We ran perturbation theory (r2SCAN) on 1T-ZrSe2 in No. 164 (temperature: 900, bands: hse06, carriers: electrons, doping: 19) and found that its electronic permittivity, as AMSET was given it is 10.7.
When Sn2SiTe6 in No. 15 (temperature: 600, bands: hse06, carriers: holes, doping: 19) is calculated with perturbation theory (r2SCAN), the electronic permittivity, as AMSET was given it is 11.0.